- the sublimation 1/2 Pt2(CO)2Cl4(s) → PtCCl2O(g), molecular crystal, space group P42/m, 2 formula units per primitive cell: r2SCAN+rVV10//rev-vdW-DF2 (remark: the same calculation in rev-vdW-DF2 missed its lab check on differences between like compounds) static sublimation energy (no vibrations) 170.8 kJ/mol, sublimation enthalpy at 298 K 165.3 kJ/mol
- α-quartz silicon(IV) oxide [P3221, No. 154], (Hf_Si + H_i) complex, in its lowest form at each charge: DFT (r2SCAN) (remark: not checked against measurements) relaxation volume (charge -1, Fermi level at the valence band top) 28.8 Å³, relaxation volume (charge -1, Fermi level at the conduction band bottom) 13.9 Å³, slope of the formation energy with tensile biaxial strain in the (001) plane (charge -1, Fermi level at the valence band top) -105 meV/%, slope of the formation energy with tensile strain under uniaxial stress along [100] (charge -1, Fermi level at the valence band top, minimum over orientations) -82 meV/%, slope of the formation energy with tensile strain under uniaxial stress along [100] (charge -1, Fermi level at the valence band top, maximum over orientations) -9 meV/%
- germanium, Nb_Ge defect, charge +1, Nb relaxed off the site, like an interstitial beside a vacancy, no free-carrier scattering: r2SCAN + T-matrix and Boltzmann transport (remark: this method missed its lab check on dopants that give free carriers; rough, as it's largely extrapolated to long waves; rough, as its electronic state depends on the k-points) lattice thermal conductivity at 300 K (1e21 defects/cm³) 11.4 W/(m K)
- the reaction Al(CH3)2Cl2* + ZrCl3* → Zr(CH3)Cl3* + Al(CH3)Cl2* on Al-terminated D023-ZrAl3(110): rev-vdW-DF2 (remark: this method missed its lab check; the saddle is only one stage's, and another may be higher; DFT didn't follow the whole path) activation barrier from the separately adsorbed reactants 0.66 eV
- carborundum [F-43m, No. 216], magnesium on the silicon site at the undissociated screw dislocation, Burgers vector 1/2⟨110⟩, line along ⟨110⟩, core structure: glide set, reconstructed with a double period, one defect per 12.3 Å of line: DFT (r2SCAN) distance from Mg to its nearest atom (at the core, charge 0) 2.13 Å, Löwdin charge of Mg (at the core, charge 0) 1.55 e, distance of its best site from the core's centre (charge 0) 2.0 Å, excess Voronoi volume of its best site in the clean core (charge 0) 9.0 %
- gallium mononitride, (Li_Ga + Sc_Ga) complex, net spin 2 μB at charge 0 and 1 μB at charge -1: DD-r2SCAN + one-dimensional multiphonon theory with HSE06 coupling (remark: the spin is unsure; from an extrapolated curve; near or past the s-wave limit, so it only shows fast capture; such values missed their lab check badly, and real capture can be far faster) direct multiphonon capture cross-section at 300 K (hole capture at charge -1) 1.3e-13 cm²
- amorphous indium gallium zinc oxide with an atomic ratio of In:Ga:Zn = 2:3:1, O atom (neighbours Ga at 1.87 Å (which has 4 O), In at 2.20 Å (6 O), Zn at 2.22 Å (5 O), In at 2.24 Å (6 O)), defect-free, quenched sample 7, 1 eV broadening, energy scale calibrated to ZnO's measured peak: r2SCAN with a full core hole (remark: such values missed their lab check; a learned potential made the glass) onset of the O K-edge absorption (where the cross-section reaches 0.25 Mb) 532.02 eV, centroid of the O K-edge absorption (over 528 to 548 eV) 538.28 eV, peak energy of the O K-edge absorption (1st of 5 peaks) 533.3 eV, peak energy of the O K-edge absorption (2nd of 5 peaks) 535.1 eV, peak energy of the O K-edge absorption (3rd of 5 peaks) 537.1 eV, peak energy of the O K-edge absorption (4th of 5 peaks) 539.6 eV
- O monovacancy near the interface of HfO2-capped, Ga-terminated GaAs(001), 1.1 Å into the amorphous HfO2 from interface 2, the lower cation-terminated (001) face of GaAs against HfO2, at a site bonded to 1 Ga + 2 Hf: hybrid DFT (HSE06) (remark: one site in one model; a metastable level; this method missed its lab check) transition level above valence band of GaAs (+1/0) 0.25 eV, transition level below conduction band of GaAs (+1/0) 1.00 eV, transition level above valence band of amorphous HfO2 (+1/0) 2.44 eV, transition level below conduction band of amorphous HfO2 (+1/0) 3.11 eV
- fourth intermediate in the aqueous cleavage of the Si-Ge bond of SiF3-Ge(SiH3)3 (a cluster model of SiGe) by F⁻, 3 further explicit waters, etchant at 1 mol/L, associative path; at this point: with the bond broken and a new group on the center: B3LYP-D4/C-PCM Si-Ge distance (bond to the leaving group) 4.990 Å, Si-O distance (new bond) 1.675 Å, angle between the new bond and the bond to the leaving group 54 degrees
- cadmium(II) selenide [F-43m, No. 216], in tension along [110], other stresses relaxed: DFT (r2SCAN) volume change (at 15% tensile strain) 0.4 %, volume change (at 17.5% tensile strain) -0.7 %, volume change (at 20% tensile strain) -2.4 %, volume change (at 22.5% tensile strain) -4.6 %
- single Al adatom at an A-type step on Al(111) with 50% Sb in the edge row, at every other site: transition-state theory on PBEsol with r2SCAN+rVV10's prefactor (remark: the same calculation in r2SCAN+rVV10 missed its lab check on barriers; the adatom is metastable, as it's lower once it enters or rearranges the surface; the added element's arrangement is assumed) rate per path of hopping along the step's foot (25 °C) 3.1e+08 s⁻¹, rate per path of hopping along the step's foot (100 °C) 2e+09 s⁻¹, rate per path of hopping along the step's foot (250 °C) 1.7e+10 s⁻¹, rate per path of hopping along the step's foot (400 °C) 5.7e+10 s⁻¹
- O atom transfer from adsorbed CH3N(CH3)CH2C(CH3)O to the Al-terminated Ni2Al3(10-11) surface, leaving CH3CCH2N(CH3)CH3*: rev-vdW-DF2 (remark: this method missed its lab check; the barrier may be far too high, as the path may not begin at the reactant's lowest pose) activation barrier from the adsorbed reactant 0.95 eV, energy of the transition state relative to the gas-phase reactant -2.22 eV
- pristine (001) facet of C54-type TiSi2, surface Ti atom (bonded to 8 Si, and to F of the adsorbate; 0.1 Å above the adsorbate-free surface's top heavy atom; one of 3 alike) beside reacted TaF5 (split into F4Ta (on Si and Ti) and F (on Ti)), coverage 0.64 per nm²: PBEsol ΔSCF on r2SCAN+rVV10 geometries (remark: its lab check passed, but had no case like this; the thin slab distorts; the surface is metastable, as it has a lower form; other products may be lower) core-level Ti 2p3/2 binding-energy shift (relative to the substrate's own line) 0.76 eV
- cubic Y2O3 [Ia-3], Al on Y's site, on the Y site with 6 O neighbours at a mean 2.28 Å, net spin 0 μB at charge 0 and 1 μB at charge -1: DFT (r2SCAN) (remark: the host also self-traps holes; such values missed their lab check) emission width at 0 K (hole capture at charge -1) 0.54 eV
- pristine β-Si3N4(0001), surface Si atom (bonded to 3 N and H; 0.4 Å below the adsorbate-free surface's top heavy atom) beside intact adsorbed SiH3(NiPr2), coverage 0.67 per nm²: r2SCAN+rVV10 (remark: the surface is metastable, as it has a lower form; at best metastable, as a reacted form is lower) shortest bond length Si-N 1.62 Å, longest bond length Si-N 1.78 Å, bond length Si-H 1.64 Å
- ruthenium monosilicide [Pm-3m, No. 221], Sn diffusion by exchange with a vacancy, starting from Sn on Ru's site and a vacancy of Ru, whose lowest pair has Sn moved to Si's site: PBEsol on r2SCAN geometries (remark: the same calculation in r2SCAN missed its lab check; may not be converged with the cell's size; an upper bound) activation energy of diffusion at a fixed vacancy concentration 2.93 eV